First-principles data

| compound | space group | functional | result | experimental value |
|---|---|---|---|---|
| ordered Hf0.5Zr1.5Ga | Fmm2 | DFT-r2SCAN | bulk modulus K 115 GPa | - |
| Sc3RhZn3Ge2 | P-62m | DFT-r2SCAN | mean net atomic charge of Sc from Bader analysis 1.56 e; mean net atomic charge of Rh from Bader analysis -1.44 e; mean net atomic charge of Zn from Bader analysis -0.05 e; mean net atomic charge of Ge from Bader analysis -1.53 e | - |
| Zr2Ga | P-62m | DFT-r2SCAN | average atomic basin volume of zirconium from Bader analysis 18.6 Å³; average atomic basin volume of gallium from Bader analysis 24.9 Å³ | - |
| wurtzite BeSe | P63mc | DFT-r2SCAN | first-order pressure coefficient of the electronic gap -43.1 meV/GPa; calculated hydrostatic deformation potential of the gap (dE_g/dlnV) 3.42 eV; calculated hydrostatic deformation potential of the lowest direct gap (dE/d ln V) -3.34 eV; bulk modulus B 79.4 GPa | BeSe (F-43m): bulk modulus = 92.2 GPa |